Simulation summary

## the transition state of the gas-phase ligand exchange NiCp(NO) + AlH3 → NiH(NO) + AlH2Cp, singlet path, step 1 of 2
ωB97X-D3(BJ) results
remark: spin-contaminated
Ni-C distance (bond that the reaction breaks): 2.13 Å
Ni-C Mayer bond order (bond that the reaction breaks): 1.70
Al-H distance (bond that the reaction breaks): 1.60 Å
Al-H Mayer bond order (bond that the reaction breaks): 0.89
Ni-H distance (bond that the reaction forms): 2.55 Å
Ni-H Mayer bond order (bond that the reaction forms): 0.06

## the product complex of the gas-phase protolysis Ni(EtCp)2 + HI → Ni(EtCp)I + EtCpH, triplet; EtCpH: 1-ethylcyclopentadiene
ωB97X-D3(BJ) results
Ni-C distance (bond that the reaction breaks): 2.45 Å
Ni-C Mayer bond order (bond that the reaction breaks): 0.45
H-I distance (bond that the reaction breaks): 5.26 Å
H-I Mayer bond order (bond that the reaction breaks): 0.00
Ni-I distance (bond that the reaction forms): 2.51 Å
Ni-I Mayer bond order (bond that the reaction forms): 0.92